{"compound": "Ru(0001) with 1 ML of H in fcc hollow sites", "system": "reaction MoCl5 → MoCl4* + Cl*, lateral cell area 1.01 nm², under 10 Pa of gas", "method": "transition-state theory on optB88-vdW//r2SCAN+rVV10", "remark": "r2SCAN+rVV10 missed its lab check on sticking probabilities; another reaction may be faster", "log10 of the back-reaction rate constant in s⁻¹ at 250 °C": 7.5}
{"compound": "TiN(111) with a full monolayer of O at the next-layer N lattice sites and 1/3 ML H bonded to O", "system": "reaction O-H* + WF6 → O-WF5* + HF, lateral cell area 0.93 nm², under 10 Pa of gas", "method": "transition-state theory on rev-vdW-DF2//r2SCAN+rVV10", "remark": "this method missed its lab check on sticking probabilities", "log10 of the back-reaction rate constant in s⁻¹ at 250 °C": 8.0, "log10 of the probability of reaction per gas-surface collision at 250 °C": -4.7}
{"compound": "clean tungsten (110) surface", "system": "reaction AlMe2(OiPr) → AlC4H10O* + CH3* (AlMe2(OiPr) = isopropoxodimethylaluminium), lateral cell area 1.13 nm², under 10 Pa of gas", "method": "transition-state theory on r2SCAN+rVV10", "remark": "this method missed its lab check on sticking probabilities; an unconfirmed saddle; with estimated vibrations", "log10 of the back-reaction rate constant in s⁻¹ at 250 °C": 8.0, "log10 of the forward rate per site in s⁻¹ at 250 °C, ignoring the reverse reaction": 4.3}
{"compound": "a-HfO2 with an OH site density of 6.7 sites/nm²", "system": "reaction [C4H9O3P]H* + Hf(OtBu)4 → [C4H9O3P]Hf(OtBu)3* + tBuOH (Hf(OtBu)4 = tetrakis(tert-butoxo)hafnium) at a full inhibitor layer of butylphosphonic acid (bound by BuPO3H2 + OH* → PC4H10O3* + H2O; 3.3 per nm²), less one molecule per cell,, lateral cell area 1.19 nm², under 10 Pa of gas", "method": "transition-state theory on r2SCAN+rVV10", "remark": "not checked against measurements; one patch of a glass that a learned potential made; other bonds change too; with estimated vibrations", "log10 of the back-reaction rate constant in s⁻¹ at 250 °C": 7.8, "E_a for desorption of the gaseous product (Arrhenius, 250 °C) [eV]": 0.70, "log10 of the product desorption prefactor in s⁻¹ (250 °C)": 19.1, "log10(k_des/s⁻¹) of the gaseous product at 250 °C": 12.3}
{"compound": "bare Cu(111)", "system": "reaction C4H9S* + H2O → BuSH + OH* at a full inhibitor layer of butanethiol (bound by BuSH → C4H9S* + ½ H2; 6.1 per nm²), 1.48 nm² cell, gas at 10 Pa", "method": "transition-state theory on optB88-vdW//r2SCAN+rVV10", "remark": "r2SCAN+rVV10 missed its lab check on layers' densities and losses; a higher saddle may lie on the way", "log10 of the back-reaction rate constant in s⁻¹ at 250 °C": 12.4, "log10 of the probability of reaction per gas-surface collision at 250 °C": -13.8}
{"compound": "a-SiO2 with an OH site density of 4.1 sites/nm²", "system": "reaction O-H* + MoF6 → O-MoF5* + HF at a full inhibitor layer of bis(dimethylamino)dimethylsilane (bound by SiMe2(NMe2)2 + H* → SiC4H12N* + C2H7N; 2.1 per nm²), less one molecule per cell,, lateral cell area 1.45 nm², under 10 Pa of gas", "method": "transition-state theory on optB88-vdW//r2SCAN+rVV10", "remark": "not checked against measurements; one patch of a glass that a learned potential made; the reference layer relaxed to a lower form; the slab has a lower form; with estimated vibrations", "log10 of the back-reaction rate constant in s⁻¹ at 400 °C": 6.6, "log10 of the probability of reaction per gas-surface collision at 400 °C": -7.4}
{"compound": "a-Al2O3 with an OH site density of 7.2 sites/nm²", "system": "reaction O-H* + Mo(NtBu)2(NMe2)2 → O-Mo(NtBu)2(NMe2)* + HNMe2 (Mo(NtBu)2(NMe2)2 = bis(tert-butylimido)bis(dimethylamido)molybdenum) at a full inhibitor layer of bis(dimethylamino)dimethylsilane (bound by SiMe2(NMe2)2 + H* → SiC4H12N* + C2H7N; 1.8 per nm²), lateral cell area 1.11 nm², under 10 Pa of gas", "method": "transition-state theory on rev-vdW-DF2//r2SCAN+rVV10", "remark": "not checked against measurements; an unconfirmed saddle; one patch of a glass that a learned potential made; the slab has a lower form; with estimated vibrations", "log10 of the back-reaction rate constant in s⁻¹ at 250 °C": 10.4, "log10 of the probability of reaction per gas-surface collision at 250 °C": -18.3}
{"compound": "amorphous Si3N4 surface with 4.3 NH2 nm⁻² and 4.3 NH nm⁻²", "system": "reaction N-H* + Hf(NEtMe)4 → N-Hf(NEtMe)3* + HNEtMe (Hf(NEtMe)4 = tetrakis(ethylmethylamido)hafnium) at a full inhibitor layer of acetic acid (bound by AcOH + NH2* → C2H3O2* + NH3; 4.3 per nm²), lateral cell area 1.16 nm², under 10 Pa of gas", "method": "transition-state theory on ωB97M-V//r2SCAN+rVV10", "remark": "not checked against measurements; its edge-sharing tetrahedra may be unusually reactive; one patch of a glass that a learned potential made; the slab has a lower form; with estimated vibrations", "log10 of the back-reaction rate constant in s⁻¹ at 250 °C": 4.6, "log10 of the probability of reaction per gas-surface collision at 250 °C": -19.0}